1. BaSn3 (P63/mmc), (10-11) surface: r²SCAN+rVV10 surface energy per unit area 0.50 J/m²
2. Ga$_{16}$Y$_7$Sb (001) (Cm, No. 8): r2SCAN surface energy per unit area 1.10 J/m²
3. In$_2$SiSe$_4$ (110) (I222, No. 23): r²SCAN+rVV10 surface energy per unit area 0.21 J/m²
4. Ni$_{23}$Y$_6$ (10$\bar{1}$0) (P3m1, No. 156): r2SCAN surface energy per unit area 1.82 J/m²
5. KScTe2 (R-3m), (10-14) surface: r²SCAN+rVV10 surface energy per unit area 0.37 J/m²
6. Ag3SbS4 (Pmn21), (120) surface: r2SCAN surface energy per unit area 0.17 J/m²
7. BiSr$_4$LiTe$_3$ (110) (P4/nmm, No. 129): r²SCAN+rVV10 surface energy per unit area 0.49 J/m²
8. Cd$_2$PmF$_7$ (0001) (P6$_3$/mmc, No. 194): r²SCAN+rVV10 surface energy per unit area 0.75 J/m²